[r²SCAN] HfO2 (hafnium oxide) (space group Pca21), N_O–H_i complex, charge +2, at a 3-fold site of O, C1 symmetry, atom: the defect's H, with 1 N as neighbours: H···A distance (A = nearest acceptor faced by N–H, here O) = 2.2 Å, donor–acceptor distance d(N···O) for the closest acceptor faced by N–H = 3.1 Å, N-H···O angle to the nearest acceptor that the N-H bond points toward = 147 deg